DFT results

C2HgN2Se2 (No. 14), [010] axis strained by -3%, remaining dimensions unchanged by r2SCAN+D3(BJ) => electron effective mass 0.97 m_0